Task: estimate the r²SCAN result for tetragonal Al₂RhZr [P4/mmm, tetragonal].
Answer: theoretical density 6.284 g/cm^3, average nearest-neighbor distance ⟨dNN⟩ 2.816 Å, lattice parameter along the a axis 3.983 Å, lattice constant c 4.133 Å and avg. NN distance at the Rh site (12 neighbors) 2.852 Å

Task: estimate the r2SCAN+D3(BJ) result for trigonal F₂O₆P₂Zr [P3̄m1, trigonal].
Answer: calculated energy gap 4.82 eV